[DFT (LDA)] ordered In0.5Al0.5N (R-3m) (remark: doubtful: it includes the strain energy of another functional's geometry): energy of formation = -0.68 eV/atom